Calculated properties

compound; symmetry; system; method; remark; γ_surf [J m-2]
PF3·2HF; P1; (2-10) surface; r2SCAN+rVV10; -; 0.1
Ga1 Ge1 Li1 Se4; I-4, no. 82; (101) facet; r2SCAN+rVV10; may be polar; 0.6
Ca1 Cu2 Sn2 Te4; I-4m2, no. 119; (101) facet; r2SCAN+rVV10; -; 0.5
fluorite-type CuAl2; Fm-3m; (210) surface; DFT (PBEsol); -; 1.6
Al3 Au9 Sm2; C2/c, no. 15; (20-1) facet; DFT (r2SCAN); -; 1.1
B4 Os3 Rh1 Sr1; P2, no. 3; (10-1) facet; DFT (r2SCAN); -; 1.8
Al1 Ga1 Zn2; R3m, no. 160; (0001) facet; r2SCAN+rVV10; -; 0.7
Ag1 Sb1 Te2; Fd-3m, no. 227; (111) facet; DFT (r2SCAN); perhaps lowered by a distortion; 0.3
Be2 C4 Hf3; C2/c, no. 15; (010) facet; DFT (r2SCAN); -; 2.0
Sb3 Te2; R-3m, no. 166; (01-12) facet; r2SCAN+rVV10; -; 0.3
Mg5In2Ga; I4/mcm; (101) surface; DFT (LDA); -; 0.7
O4 Sn1 Sr2; P-62m, no. 189; (11-21) facet; DFT (r2SCAN); -; 1.1